First-principles data

## α-cristobalite SiO$_2$(101) slab with single (Q3) silanols at a coverage of 4.9 nm⁻², C atom (in C12H15HfO; bonded to 3 H and C; one of 2 alike) of the adsorbed product of the step O-Hf(MeCp)2(OMe)* + H2O + H2O → O-Hf(MeCp)2(OH)* + MeOH + H2O (earlier: Hf(MeCp)2Me(OMe) binds at O-H and loses Me as CH4), coverage 0.61 per nm²
PBEsol ΔSCF on r2SCAN+rVV10 geometries results
remark: not checked against measurements; the product may have lower forms
core-level C 1s binding-energy shift (relative to C bonded to 3 H and C in gaseous Hf(MeCp)2Me(OMe)): 0.20 eV

## gas-phase dissociation SeH(OMe) → SeH + OCH3
B2GP-PLYP-D3(BJ)//ωB97X-D3(BJ) results
remark: not checked against measurements
bond dissociation energy at 0 K: 2.11 eV

## HfO$_2$ + 3.12 at.% Ca (cation basis), orthorhombic Pbca, antipolar, with 1.56% of O sites empty to balance the dopant charge, clamped to the polar phase's (111) plane at +2% biaxial strain, in its own lowest orientation, one quasi-random Hf31CaO63 cell
r2SCAN+rVV10 results
mean Bader charge on Ca atoms: 1.59 e
mean Bader charge on Hf atoms: 2.73 e
mean Bader charge on O atoms: -1.37 e

## added W atom in a-W$_{39}$Si$_{23}$N$_{38}$, relaxed from the largest voids, mean over sites
r2SCAN meta-GGA results
remark: not checked against measurements; a learned potential made the glass; the glass settled further at some sites
solution energy relative to bulk W: 0.49 eV

## bare molybdenum(110), reaction EtSH → C2H5S* + H* (by C-H scission; EtSH = ethanethiol), 1.12 nm² cell
r2SCAN+rVV10 results
remark: this method missed its lab check on barriers
E$_a$ from the adsorbed state: 0.70 eV
transition-state energy referenced to the reactants at infinite separation: -1.22 eV

## TiN(111) + 1 ML O (next-layer N sites) + 1/3 ML H (on O), reaction O-H* + SiMe2(NMe2)2 → O-SiMe2(NMe2)* + HNMe2 (SiMe2(NMe2)2 = bis(dimethylamino)dimethylsilane), 0.93 nm² cell
optB88-vdW//r2SCAN+rVV10 results
remark: not checked against measurements
reaction energy including product desorption, relative to the separated reactants: -1.13 eV

## the reaction CF4* → CF3* + F* on Ir(111)
optB88-vdW//rev-vdW-DF2 results
remark: not checked against measurements
reaction energy for separately adsorbed reactants and products: -0.19 eV

## bare tungsten(110), reaction [C4H10O3P]* + Mo(PhEt)2 → [C4H10O3P]Mo(PhEt)* + PhEt (Mo(PhEt)2 = bis(ethylbenzene)molybdenum) at a full inhibitor layer of butylphosphonic acid (bound by BuPO3H2 → PC4H10O3* + ½ H2; 5.4 per nm²), less one molecule per cell,, 1.48 nm² cell, gas at 10 Pa
transition-state theory on rev-vdW-DF2//r2SCAN+rVV10 results
remark: not checked against measurements; from a constrained structure, not a true saddle; the reference layer relaxed to a lower form; with estimated vibrations
base-10 logarithm of the unimolecular rate constant from the adsorbed state in s⁻¹ at 250 °C: -20.5